GaSb3As4 (No. 160); DFT-PBE; calculated band gap: 0.18 eV
PbSbS2Br (No. 12); HSE06@PBE; calculated band gap: 1.87 eV
wurtzite CdSe (P63mc); DFT-PBE; calculated band gap: 0.52 eV; vs measured: band gap 1.7 eV (hexagonal)
GaAlAsBi (No. 24); PBE0; calculated band gap: 1.16 eV
InBNP (No. 156); DFT-HSE06; calculated band gap: 0.62 eV
ZrSnSSe3 (P3m1), +2% biaxial strain in the (0001) plane; HSE06@PBE; calculated band gap: 1.19 eV
YInAlN3 (No. 107); PBE0@PBE; calculated band gap: 2.67 eV
CsAuCuI3 (No. 40); HSE06+D3(BJ); calculated band gap: 2.21 eV